Calculated properties

HfSnSe2Te2, atomically thin sheet, on the lattice of HfTiSe2Te2 / DFT (r2SCAN) / computed bandgap energy 0.0 eV
Pb2ZrTiO6 (space group P4mm) / hybrid DFT (HSE06) / computed bandgap energy 3.1 eV
monoclinic LuScTa2O8 (space group P2), -0.75% biaxial strain in the (001) plane / r²SCANh / computed bandgap energy 5.6 eV
SnSiC2 (space group P-4m2), +1.6% uniaxial strain along [100] / hybrid DFT (HSE06) / computed bandgap energy 2.0 eV
tetragonal SrTiO3 (space group P4/mbm), -1.6% biaxial strain in the (110) plane / GLLB-SC / computed bandgap energy 3.9 eV [expt.: unstrained SrTiO3 (perovskite): band gap = 3.2 eV (approximate value)]
orthorhombic NbTiGe2Si2 (space group F222) / LAK / computed bandgap energy 0.0 eV
orthorhombic CoSe (space group Cmcm), +2% biaxial strain in the (001) plane / DFT-PBE / computed bandgap energy 0.0 eV
YSc4GaN6 (space group P4mm), +2% uniaxial strain along [001] / r²SCAN0 / computed bandgap energy 2.0 eV